formula & symmetry & method & V/N [Å3/atom] \\
\hline
TiVMnFe & P4mm & RPBE & 12.7 \\